DFT results

At the r2SCAN meta-GGA level, orthorhombic AgSb5O13 (space group Cmcm, #63) shows an incompressibility of 134 GPa.
At the r2SCAN meta-GGA level, hexagonal Mg3CoPd2In3 (space group P-62m, #189) shows an incompressibility of 81 GPa.